DFT results

carbon tetrafluoride phase II
functional: HSE06+D3
theoretical minimum direct energy gap: 11.86 eV

MgCdSe2 (R3m)
functional: DD-RSH-CAM
theoretical minimum direct energy gap: 2.728 eV

ScCuSeTe (R-3m)
functional: GW (G0W0@r2SCAN)
theoretical minimum direct energy gap: 2.116 eV

Mg₂ZnO₃ (P4/nmm, tetragonal)
functional: M06-SX
theoretical minimum direct energy gap: 5.374 eV

SbSO (I4/mmm, tetragonal), -2% uniaxial strain along [110]
functional: HISS
remark: doubtful
theoretical minimum direct energy gap: 1.562 eV

Al₂AsP (R3m, rhombohedral)
functional: hybrid DFT (HSE06)
theoretical minimum direct energy gap: 3.002 eV

Hf3Pt2SSe9 (P3m1), on the lattice of Hf3Zr2SSe9
functional: r2SCAN+rVV10+SOC
theoretical minimum direct energy gap: 1.255 eV

C₂H₃AgClN (P2₁/m, monoclinic), at 6 GPa
functional: PBEsol+D3
theoretical minimum direct energy gap: 2.569 eV

BiP₃S₂Te₄ (R3m, rhombohedral)
functional: HSE06+D3(BJ)
theoretical minimum direct energy gap: 0.270 eV

Mg₂CdZnO₄ (Cm, monoclinic), +1% biaxial strain in the (001) plane
functional: DFT (LDA)
theoretical minimum direct energy gap: 1.232 eV

strontium metavanadate (C2/m, monoclinic), on the lattice of CaV2O6
functional: SCAN0
theoretical minimum direct energy gap: 5.584 eV

Rb₂LiInF₆ (Fm-3m, cubic)
functional: hybrid DFT (HSE06)
theoretical minimum direct energy gap: 7.791 eV

KNa₂Sb (Fm-3m, cubic)
functional: GW (G0W0@PBE)
theoretical minimum direct energy gap: 1.590 eV
expt.: band gap = 1.0 eV (cubic, AlCu2Mn type, p-type)

B₂NP (P-4m2, tetragonal), at 2 GPa
functional: hybrid DFT (HSE06)
theoretical minimum direct energy gap: 2.221 eV

Sc3LuO6 (P3m1)
functional: optPBE-vdW
theoretical minimum direct energy gap: 3.868 eV

potassium tetrabromoplatinate(II) (P4/mmm, tetragonal)
functional: HSE06@PBE
theoretical minimum direct energy gap: 2.780 eV

NaLi₂As (Fm-3m, cubic)
functional: HSE12
theoretical minimum direct energy gap: 2.744 eV

In2Ga5Sb4As3 (Cm)
functional: hybrid DFT (HSE06)
theoretical minimum direct energy gap: 0.440 eV
mh* (harmonic average over directions): 0.072 m₀

YTlSnI₆ (P312, trigonal)
functional: r2SCAN+SOC
theoretical minimum direct energy gap: 2.684 eV

Zn2Si2PAs3 (C2)
functional: evGW0@r2SCAN
theoretical minimum direct energy gap: 1.778 eV

GaAl₆BN₈ (F-43m, cubic), at 4.5 GPa
functional: WC
theoretical minimum direct energy gap: 3.144 eV

CuAu-ordered copper aluminum diselenide
functional: rev-vdW-DF2
theoretical minimum direct energy gap: 0.913 eV
expt.: CuAlSe2 (chalcopyrite, I-42d): band gap = 2.7 eV (298 K)

Zn₂GeTe₄ (I-4, tetragonal)
functional: HSEsol
theoretical minimum direct energy gap: 1.188 eV
mh* (harmonic average over directions): 0.219 m₀
Hill shear modulus: 23.00 GPa
Young's modulus (Voigt–Reuss–Hill average): 57.32 GPa
C11: 59.62 GPa
C12: 32.77 GPa

GaAl₂As₂Sb (P3m1, trigonal)
functional: DFT (r2SCAN)
theoretical minimum direct energy gap: 0.301 eV